crystal	method	remark	band offset VBM(MoSi2N4) − VBM(TiNBr) [eV]
monolayer TiNBr stacked on monolayer MoSi2N4	r²SCAN+rVV10 with HSE06 band edges	unreliable, as it has next to no gap; this method failed a lab check: barrier for holes	0.807